Computed values

| crystal | system | method | remark | result |
|---|---|---|---|---|
| shorted metal-insulator-metal capacitor with CoAl(110) electrodes and a wurtzite Ga0.67Sc0.33N(0001) dielectric | 8 cation planes thick, ordered alloy with zigzag chains of the rarer cation, CsCl-type CoAl strained to fit the film, abrupt single-domain model | r2SCAN+rVV10 | not checked against measurements; the electrode is strained by up to 6.6% | out-of-plane zero-field polarization of the structure in the film's middle (counted from the layered hexagonal structure) 118.3 μC/cm²; electric displacement field in the film's middle 120.8 μC/cm²; out-of-plane strain in the film's middle (relative to the bulk at the same in-plane lattice) 0.4 % |
| tetragonal KNbO3(001) thin film (space group P4mm) with iron (001) top and bottom electrodes shorted together | 17 cation planes thick, ending in NbO2, bcc Fe strained to fit the film, abrupt single-domain model | r2SCAN+rVV10 | not checked against measurements; carriers spilled into the film in r2SCAN+rVV10, so barriers and fields reflect a pinned band edge, not the interface | out-of-plane zero-field polarization of the structure in the film's middle 22.9 μC/cm² |